| crystal | symmetry | method | result |
|---|---|---|---|
| double perovskite barium yttrium tantalate | Fm-3m | r²SCAN | nearest neighbours (Ta–O) 1.99 Å; nearest neighbours (Y–O) 2.24 Å; nearest neighbours (Ba–O) 2.99 Å |
| tetragonal cesium neptunium oxide (Cs4NpO5) | I4/m | r2SCAN+rVV10 | nearest neighbours (Np–O) 2.02 Å; nearest neighbours (Cs–O) 2.97 Å |
| tetragonal intermetallic Sc4NiRh3 | P4/mmm | r²SCAN | nearest neighbours (Sc–Ni) 2.74 Å; nearest neighbours (Sc–Rh) 2.77 Å |
| Co14RhIr | P4/mmm | r²SCAN | nearest neighbours (Co–Co) 2.48 Å; nearest neighbours (Co–Ir) 2.53 Å; nearest neighbours (Co–Rh) 2.53 Å |
| Ca2RuPt3Si4 | P-4m2 | r²SCAN | nearest neighbours (Pt–Si) 2.42 Å; nearest neighbours (Ru–Si) 2.42 Å; nearest neighbours (Ca–Pt) 3.16 Å |
| Tl2Ce2MnS6 | C2/m | r2SCAN+rVV10 | nearest neighbours (Mn–S) 2.57 Å; nearest neighbours (Ce–S) 2.72 Å; nearest neighbours (Tl–S) 3.17 Å |
| Li4Ba3Si2N6 | C2/m | r²SCAN | nearest neighbours (Si–N) 1.74 Å; nearest neighbours (Li–N) 2.05 Å; nearest neighbours (Ba–N) 2.72 Å |
| monoclinic BaTi3(BO3)4 | C2 | r2SCAN+U | nearest neighbours (B–O) 1.33 Å; nearest neighbours (Ti–O) 1.87 Å; nearest neighbours (Ba–O) 2.58 Å |
| orthorhombic cesium potassium selenide (CsK3Se2) | Pmc2_1 | r2SCAN+rVV10 | nearest neighbours (K–Se) 3.16 Å; nearest neighbours (Cs–Se) 3.56 Å |
| ScZnAl | Imma | r²SCAN | nearest neighbours (Zn–Zn) 2.61 Å; nearest neighbours (Zn–Al) 2.63 Å; nearest neighbours (Sc–Al) 3.08 Å |
| Zr3TaS8 | R-3m | r2SCAN+rVV10 | nearest neighbours (Ta–S) 2.47 Å; nearest neighbours (Zr–S) 2.55 Å |
| FeSi-type TcSi | - | r²SCAN | nearest neighbours (Tc–Si) 2.38 Å |